First-principles data

GGA-PBEsol run on AgCrS2 (R3m), -2% biaxial strain in the (0001) plane (remark: without LO-TO splitting) finished: highest optical phonon frequency at Γ = 385 1/cm